Computed values

formula & space group & theory & result & observed \\
\hline
rhombohedral TaO2F & #155 & DFT-r2SCAN & crystal density 5.89 g/cm³; E_hull (compound itself excluded from the hull) 18 meV per atom; E_coh 6.89 eV/atom & - \\
orthorhombic Zn3Sr2O5 & #71 & DFT-r2SCAN & crystal density 5.80 g/cm³; E_hull (compound itself excluded from the hull) 82 meV per atom; E_coh 4.32 eV/atom & - \\
triclinic Zr16Hf4O37S & #1 & DFT-r2SCAN & crystal density 6.60 g/cm³; E_hull (compound itself excluded from the hull) 82 meV per atom; E_coh 7.45 eV/atom & - \\
Tl6HgTcP8O16F16 & C2/m & r2SCAN+rVV10 & crystal density 4.99 g/cm³; E_hull (compound itself excluded from the hull) 105 meV per atom; E_coh 4.49 eV/atom & - \\
orthorhombic Ga2Ba3N4 & #52 & DFT-r2SCAN & crystal density 6.15 g/cm³; E_hull (compound itself excluded from the hull) -21 meV per atom; E_coh 4.16 eV/atom & density 6.148 g/cm³ (orthorhombic, calculated from X-ray cell) \\
orthorhombic WO3 & #19 & DFT-r2SCAN & crystal density 5.71 g/cm³; E_hull (compound itself excluded from the hull) 25 meV per atom; E_coh 6.41 eV/atom & WO3 (P21/c): density 7.16 g/cm³ (specific gravity), cohesive energy 2439.8 kJ/mol (standard enthalpy of atomisation at 298 K) \\
tetragonal VMg4S5 & #87 & r2SCAN+rVV10 & crystal density 2.98 g/cm³; E_hull (compound itself excluded from the hull) 29 meV per atom; E_coh 4.36 eV/atom & - \\
hexagonal WCaN2 & #194 & r2SCAN+rVV10 & crystal density 9.39 g/cm³; E_hull (compound itself excluded from the hull) -113 meV per atom; E_coh 6.22 eV/atom & - \\
tetragonal IrRu & #129 & DFT-r2SCAN & crystal density 17.57 g/cm³; E_hull (compound itself excluded from the hull) 54 meV per atom; E_coh 6.71 eV/atom; density of states at the Fermi level 0.87 per eV per atom & - \\
Ta3NbAs4 & Pmm2 & DFT-r2SCAN & crystal density 11.16 g/cm³; E_hull (compound itself excluded from the hull) -1 meV per atom; E_coh 5.90 eV/atom; density of states at the Fermi level 0.04 per eV per atom & - \\
beta-B2O3 & - & DFT-r2SCAN & crystal density 3.10 g/cm³; E_hull (compound itself excluded from the hull) 11 meV per atom; E_coh 6.71 eV/atom & density 3.11 g/cm³ (B2O3-II); B2O3 (hexagonal, P3121): cohesive energy 6.4718 eV per atom (0 K) \\
triclinic V3BiSr4K4O16 & #1 & r2SCAN+U & crystal density 4.16 g/cm³; E_hull (compound itself excluded from the hull) 35 meV per atom & - \\
NiGe64 & R-3m & DFT-r2SCAN & crystal density 5.32 g/cm³; E_hull (compound itself excluded from the hull) 29 meV per atom; E_coh 3.87 eV/atom & - \\
monoclinic Ga24Pt9La4 & #12 & DFT-r2SCAN & crystal density 10.07 g/cm³; E_hull (compound itself excluded from the hull) -14 meV per atom; E_coh 4.43 eV/atom; density of states at the Fermi level 0.19 per eV per atom & - \\
trigonal Ti7Li2N8 & #164 & DFT-r2SCAN & crystal density 4.87 g/cm³; E_coh 6.10 eV/atom; density of states at the Fermi level 0.344 per eV per atom & - \\
monoclinic NbZr16Hf3Zn19N40 & #8 & DFT-r2SCAN & crystal density 6.63 g/cm³; E_hull (compound itself excluded from the hull) 40 meV per atom; E_coh 5.34 eV/atom; density of states at the Fermi level 0.15 per eV per atom & - \\
tetragonal InTlSe2 & #140 & r2SCAN+rVV10 & crystal density 7.11 g/cm³; E_hull (compound itself excluded from the hull) -41 meV per atom; E_coh 3.27 eV/atom & density 7.18 g/cm³ (tetragonal, single crystal, 293 K) \\
Y7Ga16Sb & Amm2 & DFT-r2SCAN & crystal density 6.09 g/cm³; E_hull (compound itself excluded from the hull) 76 meV per atom; E_coh 3.83 eV/atom; density of states at the Fermi level 0.40 per eV per atom & - \\
monoclinic Bi23GdSe30S6 & #8 & r2SCAN+rVV10 & crystal density 7.03 g/cm³; E_hull (compound itself excluded from the hull) 96 meV per atom; E_coh 3.13 eV/atom & - \\
NbS3-I & - & r2SCAN+D4 & crystal density 4.05 g/cm³; E_hull (compound itself excluded from the hull) 19 meV per atom & density 4.143 g/cm³ (distorted ZrSe3 type) \\
orthorhombic GaLa3OS5 & #62 & DFT-r2SCAN & crystal density 5.00 g/cm³; E_hull (compound itself excluded from the hull) -10 meV per atom; E_coh 5.58 eV/atom & - \\
triclinic Bi15TlO8F32 & #1 & r2SCAN+rVV10 & crystal density 8.89 g/cm³; E_hull (compound itself excluded from the hull) 19 meV per atom; E_coh 3.99 eV/atom & - \\
tetragonal TaZrN & #123 & DFT-r2SCAN & crystal density 11.17 g/cm³; E_hull (compound itself excluded from the hull) 21 meV per atom; E_coh 7.40 eV/atom; density of states at the Fermi level 0.53 per eV per atom & - \\
Sc5O & C2/c & DFT-r2SCAN & crystal density 3.27 g/cm³; E_hull (compound itself excluded from the hull) 92 meV per atom; E_coh 4.81 eV/atom; density of states at the Fermi level 0.85 per eV per atom & - \\
Ag2Te2S & C2/m & r2SCAN+rVV10 & crystal density 6.25 g/cm³; E_hull (compound itself excluded from the hull) 72 meV per atom; E_coh 2.88 eV/atom; density of states at the Fermi level 0.38 per eV per atom & - \\
rhombohedral ThCa2N2 & #166 & r2SCAN+rVV10 & crystal density 5.38 g/cm³; E_hull (compound itself excluded from the hull) 64 meV per atom; E_coh 5.37 eV/atom; density of states at the Fermi level 0.43 per eV per atom & - \\
monoclinic Ga6AuAg2Li3O12 & #12 & DFT-r2SCAN & crystal density 6.97 g/cm³; E_hull (compound itself excluded from the hull) 23 meV per atom; E_coh 4.50 eV/atom & - \\
trigonal Ti10Au3N9 & #164 & DFT-r2SCAN & crystal density 8.26 g/cm³; E_hull (compound itself excluded from the hull) 14 meV per atom; E_coh 6.20 eV/atom; density of states at the Fermi level 0.40 per eV per atom & - \\
tetragonal NiSi3P4 & #121 & DFT-r2SCAN & crystal density 3.20 g/cm³; E_hull (compound itself excluded from the hull) -11 meV per atom; E_coh 4.32 eV/atom & - \\
Hf2WC3 & P63/mmc & DFT-r2SCAN & crystal density 13.78 g/cm³; E_coh 8.03 eV/atom; density of states at the Fermi level 0.023 per eV per atom & - \\
triclinic V2Ba2O7 & #2 & DFT-r2SCAN & crystal density 4.50 g/cm³; E_hull (compound itself excluded from the hull) -19 meV per atom; E_coh 6.08 eV/atom & - \\
PrSi & I41/amd & revTPSS & crystal density 5.81 g/cm³; density of states at the Fermi level 0.97 per eV per atom & PrSi (FeB type, Pnma): density 5.84 g/cm³ (X-ray density) \\